Calculated properties

compound  symmetry  theory  minimum cobalt–oxygen bond distance d_min [angstrom]  minimum lutetium–oxygen bond distance d_min [angstrom]  minimum barium–oxygen bond distance d_min [angstrom]
BaLu2CoO5  Pnma  r2SCAN+U  2.00  2.26  2.70